DFT results

At the SevenNet-0 (machine-learned potential) level, the (100) face of orthorhombic TaW [Cmmm, orthorhombic] (9.7 Å thick) shows a surface energy σ of 3.2 J m⁻².

At the SevenNet-l3i5+D3(BJ) (machine-learned potential) level, the (010) face of monoclinic HfZrO4 [P21/m, monoclinic] (3.6 Å thick) shows a surface energy σ of 1.2 J m⁻².

According to GGA-PBEsol, the (11-20) face of hexagonal HfVN2 [P-6m2, hexagonal] (4.5 Å thick) (remark: doubtful: it includes the strain energy of another functional's geometry) has a surface energy σ of 2.4 J m⁻².

According to r²SCAN, the (11-20) face of alpha-Zr (6.4 Å thick) (remark: doubtful: the cell's symmetry or starting geometry may have kept it from a lower structure) has a surface energy σ of 1.8 J m⁻². Experimentally, Zr (α (hcp), P63/mmc) has a mean surface energy of 1.9 J/m².

At the r²SCAN level, the (0001) face of hexagonal Os [P63/mmc, hexagonal] (13.0 Å thick) shows a surface energy σ of 3.2 J m⁻².

According to GGA-PBE, the (110) surface of LiAgCl2 [P4/mmm] (10.7 Å film) (remark: doubtful: it includes the strain energy of another functional's geometry) has a surface energy σ of 0.0 J m⁻².

According to PET-OMat-S+D3(BJ) (machine-learned potential), the (100) face of orthorhombic In2NAs [Pmn21, orthorhombic] (5.8 Å thick) has a surface energy σ of 0.7 J m⁻².

According to PBE+D3(BJ), the (110) face of monoclinic NaLiO4 [P2/m, monoclinic] (7.6 Å thick) (remark: doubtful: it includes the strain energy of another functional's geometry) has a surface energy σ of 0.4 J m⁻².

At the GGA-PBEsol level, the (100) face of tetragonal Cd3SSe2 [I-4m2, tetragonal] (8.6 Å thick) (remark: doubtful: it includes the strain energy of another functional's geometry) shows a surface energy σ of 0.4 J m⁻².

At the GGA-PBEsol level, the (001) face of rock-salt HfN (11.2 Å thick) shows a surface energy σ of 1.7 J m⁻².

At the MACE-MPA-0 (machine-learned potential) level, the (11-20) face of wurtzite BeO [P63mc, hexagonal] (8.1 Å thick) shows a surface energy σ of 1.5 J m⁻².

At the GGA-PBE level, the (10-10) surface of hexagonal FeGe [P6/mmm] (14.3 Å film) shows a surface energy σ of 1.4 J m⁻².

At the PET-OMAD-S (machine-learned potential) level, the (111) face of damiaoite (PtIn2) (3.7 Å thick) shows a surface energy σ of 0.8 J m⁻².

At the r²SCAN level, the (11-20) face of hexagonal ZrWC2 [P-6m2, hexagonal] (4.6 Å thick) (remark: doubtful: it includes the strain energy of another functional's geometry) shows a surface energy σ of 2.7 J m⁻².

At the GGA-PBE level, the (101) face of tetragonal Fe2B [I4/mcm, tetragonal] (8.0 Å thick) (remark: doubtful: it includes the strain energy of another functional's geometry) shows a surface energy σ of 2.6 J m⁻².

According to DFT-LDA, the (100) face of orthorhombic Ag2S [Cmcm, orthorhombic] (4.7 Å thick) (remark: doubtful: it includes the strain energy of another functional's geometry) has a surface energy σ of 0.5 J m⁻².